Computed values

Calculations on rhombohedral Li2TlAsI6 [R-3, no. 148] with MACE-MPA-0 (machine-learned potential) (remark: without LO-TO splitting) yield a highest phonon wavenumber at q = 0 (without LO–TO splitting) of 215 cm⁻¹.
With HSE12s, we obtain for Mn4Pd3Ni [I4/mmm] a mean density of states in a window of roughly ±0.2 eV centred on E_F of 0.249 states/eV per atom, a spin polarization near the Fermi level of -12.68 % and a max. atomic spin moment m_s of 4.362 μ_B.
Calculations on orthorhombic Ti2Cr2CN3 [Cmm2, no. 35] (+0.5% [001] uniaxial strain) with r²SCAN yield a net magnetization of 0.0 μB per atom.
With PBEsol, we obtain for orthorhombic MnVCo3Ni3 [Amm2, no. 38] a volume per atom of 11 Å3/atom.